r2SCAN+rVV10 run on LiGe2Te3 (Pnma) finished: modulus of rigidity = 18 GPa, Young's modulus (Y) = 46 GPa